Within DFT-r2SCAN, a near-interfacial dangling bond on a C atom that replaces a top-layer Si and bonds to three other C atoms in SiO<sub>2</sub>-covered polar-face 4H-SiC (model 4) (0.9 Å into the 4H-SiC from interface 1, the Si face, (0001), of 4H-SiC against SiO2, total charge 0, reaction: C• + H2O → C-OH + H) (remark: one path at one site in one model; not checked against measurements) is found to have an initial-state energy on the reaction path, measured from the bare neutral dangling bond and isolated H<sub>2</sub>O of -0.06 eV, an E<sub>TS</sub> relative to neutral DB + H<sub>2</sub>O(g) of 2.21 eV and an energy of the final state with respect to the neutral dangling bond plus free H<sub>2</sub>O of 1.50 eV. Within HISS, a Si dangling bond (backed by three Si) near the interface of SiO2 on Si0.75Ge0.25(001) strained to Si (0.8 Å into the Si0.75Ge0.25 from interface 2, total charge 0, reaction: Si• + H2O → Si-OH + H) (remark: one path at one site in one model; the bonds that change differ from those named; the released atom ends up bonded, not free; the reactants have a lower arrangement; not checked against measurements) is found to have an initial-state energy on the reaction path, measured from the bare neutral dangling bond and isolated H<sub>2</sub>O of 0.13 eV.